DFT results

low-density amorphous InGaZnO4 (5.53 g/cm³), Zn atom (bonded to 5 O at 1.96 to 2.15 Å), undefected host, quenched structure no. 7 by LAK on r²SCAN geometries (remark: such values missed their lab check; a learned potential made the glass) => ⁶⁷Zn quadrupole coupling C_Q (eQV_zz/h) 15.2 MHz